DFT results

tetragonal cadmium telluromolybdate in P-42_1m, No. 113 by r2SCAN+rVV10 -> V_zz at the Cd nucleus 2.07 ×10²¹ V/m², η_Q(Cd) 0.00, V_zz at the Mo nucleus -9.79 ×10²¹ V/m², η_Q(Mo) 0.61, size of the Mo NMR quadrupolar coupling C_Q 5.21 MHz, highest Mo NQR frequency 1.47 MHz
rhombohedral ZnTe6O13 in R-3, No. 148 by r²SCAN -> V_zz at the Zn nucleus 0.78 ×10²¹ V/m², η_Q(Zn) 0.00, size of the Zn NMR quadrupolar coupling C_Q 2.31 MHz, highest Zn NQR frequency 0.693 MHz
trigonal Zn2Rh3Hf in P-3m1, No. 164 by r²SCAN -> ratio of absorption cross-section to particle volume for a small sphere suspended in water at wavelengths of 400 to 700 nm 14 μm²/μm³, ratio of absorption cross-section to particle volume for a small sphere suspended in water at wavelengths of 700 to 1350 nm 5.0 μm²/μm³
YSc3Ni4 in R-3m by r²SCAN -> V_zz at the Y nucleus -2.56 ×10²¹ V/m², η_Q(Y) 0.00
orthorhombic PdNiLa2 in Amm2, No. 38 by r²SCAN -> lightness in the CIE L*a*b* color space 78, CIE a* 1, color parameter b* 4, chroma in the CIE L*a*b* colour space 4
orthorhombic Au5Cu in Amm2, No. 38 by r²SCAN -> number of electrons in occupied 3d states per Cu atom 9.8, occupied Cu 3d band centre relative to E_F -2.28 eV, number of electrons in occupied 5d states per Au atom 9.8, occupied Au 5d band centre relative to E_F -4.39 eV
KMnP2Se7 in P1 by r2SCAN+rVV10 -> V_zz at the K nucleus -1.07 ×10²¹ V/m², η_Q(K) 0.24, size of the K NMR quadrupolar coupling C_Q 1.56 MHz, highest K NQR frequency 0.790 MHz, V_zz at the Mn nucleus 1.14 ×10²¹ V/m², η_Q(Mn) 0.17
monoclinic Ca4PAt5 in C2/m, No. 12 by r2SCAN+rVV10 -> formation enthalpy -1.56 eV/atom